With r²SCAN+rVV10, we obtain for (C, O)-codoped wurtzite Al0.75Sc0.25N (2.08% and 2.08% of anion sites, respectively) (cell and ions relaxed to zero stress, single Al36Sc12CN46O SQS cell) (remark: this method missed its lab check) a basal-plane high-frequency permittivity ε∞,11, 3 ∥ c of 4.81 and an electronic contribution-only relative permittivity ε∞,33, 3 ∥ c of 5.12.

With ωB97X-D3(BJ), we obtain for gaseous NbF4(NHMe) (name: tetrafluoro(methylamido)niobium) a largest fluorine–niobium–nitrogen bond angle of 118 °.

Calculations on the aqueous oxidation of the Si-Si bond of SiH(GeH3)(SiH3)-SiH3 (a cluster model of SiGe) by peracetic acid (+3 explicit H2O, 1 M etchant, 1-step oxidation) with LC-ωPBE-D3(BJ)/SMD//B3LYP-D4 (remark: this method missed its lab check; the change with temperature is unreliable) yield a lg(k/s⁻¹) per bond from Eyring theory at 80 °C and c(etchant) = 1 mol/L of -8.2.

With r²SCAN ΔSCF on r²SCAN+rVV10 geometries, we obtain for an F atom (bonded to Si of the surface) of reacted HF (split into F (on Si) and H (on N)) on bare β-Si3N4(0001) (coverage 0.67 per nm²) (remark: its lab check passed, but had no case like this; the surface is metastable, as it has a lower form; other products may be lower) a F 1s BE (vs. E_vac of the adsorbate-free surface, one-point calibration to experiment) of 691.62 eV.

With ωB97M-V/SMD//B3LYP-D4, we obtain for the aqueous oxidation of the Si-H bond of Si(SiH3)(PH2)(OH)-H (a cluster model of silicon with phosphorus) by peracetic acid (3 further explicit waters, etchant at 1 mol/L, multistep oxidation) (remark: this method missed its lab check) a gas-phase electronic contribution to ΔG‡ at 25 °C of 54.5 kJ mol⁻¹, a continuum solvation correction ΔΔG_solv to the free-energy barrier at 25 °C of 5.6 kJ mol⁻¹, a zero-point correction to the Gibbs free energy barrier at 25 °C of 1.7 kJ mol⁻¹, a thermal enthalpy contribution to the Gibbs free energy of activation at 25 °C of -1.7 kJ mol⁻¹ and a -TΔS term in the Gibbs free energy barrier at 25 °C of 57.3 kJ mol⁻¹.

With scalar-relativistic r²SCAN, we obtain for an isolated Rh⁰–Ir⁰ atom pair (positive sign corresponds to δ+ on Ir, lowest electronic state obtained) a dipole at 0.9 Å internuclear separation of -1.05 D, a dipole at 1 Å internuclear separation of -1.09 D, a dipole at 1.1 Å internuclear separation of -0.58 D, a dipole at 1.2 Å internuclear separation of -0.26 D, a dipole at 1.3 Å internuclear separation of 2.09 D and a dipole at 1.4 Å internuclear separation of 2.17 D.

With DFT-r2SCAN, we obtain for t-phase HfO2 (space group P42/nmc) with 12.5 cation% Si (cell and ions relaxed to zero stress, single Hf28Si4O64 SQS cell) (remark: not checked against measurements; the tetragonal cell is distorted, and is tetragonal only on average) a shortest lattice parameter of the pseudocubic cell of 5.009 Å, a length of the middle pseudocubic axis of 5.043 Å and a largest pseudocubic lattice parameter of 5.251 Å.

With rev-vdW-DF2//r²SCAN+rVV10, we obtain for the reaction Hf(OtBu)4 → C16H35HfO4* + H* (by C-H scission; Hf(OtBu)4 = tetrakis(tert-butoxo)hafnium) at a full inhibitor layer of acetic acid (bound by AcOH → C2H3O2* + ½ H2; 7.6 per nm²), less one molecule per cell, on clean Ru(0001) surface (in-plane cell area 1.57 nm²) (remark: not checked against measurements) an energy of the transition state with respect to the separated reactants of 1.65 eV, a transition-state energy relative to the adsorbed state of 2.27 eV, a transition-state energy difference between the inhibited and uninhibited surfaces (inhibited − uninhibited, each at its best site) of 3.20 eV and a reaction energy with the products still adsorbed, referenced to the separated reactants of 1.24 eV.

With RPBE//rev-vdW-DF2, we obtain for AlH* → Al* + H* on Rh(111) (remark: an earlier saddle may be higher) a reaction barrier measured from the adsorbed reactant of 0.25 eV.

With RPBE//r²SCAN+rVV10, we obtain for the removal of one surface atom as MgBr2(g) on initially clean (100) surface of MgO after 5.7 O per nm² have each been replaced by 2 Br (1.41 nm² slab cell) (remark: not checked against measurements; a rebuilt layer, which a real surface needn't reach; an upper bound) a ΔE_rem (minimum over sites found, any ligands supplied by the surface) of 1.01 eV.

Calculations on (Ca, V)-codoped w-AlN with Ca on 16.7% and V on 8.33% of cation sites (cell and ions relaxed to zero stress, single Al36Ca8V4N48 SQS cell) with DFT (LDA) (remark: the same calculation in r2SCAN+rVV10 missed its lab check) yield a piezoelectric coupling coefficient kt^2 of 9.7 %.

With r²SCAN-D4//ωB97X-D3(BJ), we obtain for the gas-phase dissociative ionization e⁻ + MgCp(NCO) → MgCp⁺ + NCO + 2 e⁻ (remark: not checked against measurements) a thermodynamic threshold (T = 0 K) of 11.32 eV.